Calculated properties

[r2SCAN] Cu2Ga2TeS3 (space group C2): rms displacement along one axis (Te, 0 K) = 3.7 pm, rms displacement along one axis (Te, 300 K) = 9.0 pm